1. B2 FeSi, Pt substitutional on Fe, site fraction 1/16: PBEsol+DMFT largest paramagnetic-state d-shell local moment at long times 0.325 μB, max. instantaneous d moment 1.592 μB
2. monoclinic LaYRu2Zn in Cm, no. 8, Hf substitutional on Y, site fraction 1/6: vdW-DF-C09 mean density of states in a window of roughly ±0.4 eV centred on E_F 0.801 states/eV per atom
3. monoclinic Hf4Zr3N8 in C2/m, no. 12, neutral N monovacancy (next to 2 Hf and 3 Zr), 30-atom simulation cell, with respect to the elemental phases: GAM (remark: doubtful: it includes the strain energy of another functional's geometry) defect formation energy 2.22 eV
4. ilmenite-type ZnTiO3 in R-3, no. 148, Pd substitutional on Ti, site fraction 1/8: SG4 calculated largest E_g near the Fermi energy 1.944 eV, calculated HOMO-LUMO gap 1.944 eV [measured: undoped ZnTiO3 (R-3): band gap 3.06 eV]
5. tetragonal Nb2WSi2 in P4/mbm, no. 127, (100) surface plane, 9.8 Å slab: BEEF-vdW calculated electronic band gap 0.00 eV
6. tetragonal Sc2RuZn2 in I4/mmm, no. 139: HSE calculated electronic band gap 0.00 eV
7. rhombohedral RbScTl2I6 in R3, no. 146, neutral Sc-on-Tl antisite defect (site 2 of 2), 30-atom simulation cell, with respect to the elemental phases: r²SCAN defect formation energy 0.15 eV
8. Sc3NiCu2 in Cmmm, neutral Sc-on-Ni antisite, 24-atom cell: EV93 mean density of states in a window of roughly ±0.4 eV centred on E_F 0.839 states/eV per atom